Computed values

We ran HSE06@PBE on wurtzite aluminium antimonide ((11-20) biaxial strain, ε = -1.2%) and found that its theoretical band gap is 1.39 eV. Measurements on unstrained AlSb (zincblende, F-43m) find a band gap of 1.6 eV (0 K).